First-principles data

PdRh₂Te₆ [C2/m] by DFT-HSE06 => calculated band gap 0.0 eV
LiAlSeS [Cc] by DFT-HSE06 => calculated band gap 4.2 eV
Co2NiSi [I-4m2] by DFT-HSE06 => calculated band gap 0.0 eV
Cs₂LaNdSe₄ [P2/m] by r2SCAN+rVV10 (remark: 4f levels left out) => calculated band gap 2.3 eV
silver hexathiohypodiphosphate [P2₁2₁2₁] by DFT-HSE06 => calculated band gap 2.5 eV
Ca₆Au₅Bi [Cmmm] by DFT-r2SCAN => calculated band gap 0.0 eV
Mg₂ScO₂(BO₃) [Pbam] by DFT-HSE06 => calculated band gap 6.6 eV
Sr2CuPdO4 [P4/mmm] by r2SCAN+U => calculated band gap 0.1 eV
Cu₃GeSe₂S₂ [Fmm2] by DFT-r2SCAN => calculated band gap 0.0 eV
Y6Al2ON [Fm-3m] by DFT-r2SCAN => calculated band gap 0.0 eV
Sn4SbTeSe2 [P2/m] by r2SCAN+rVV10 => calculated band gap 0.0 eV
CuAsOSe [P21] by DFT-HSE06 => calculated band gap 1.7 eV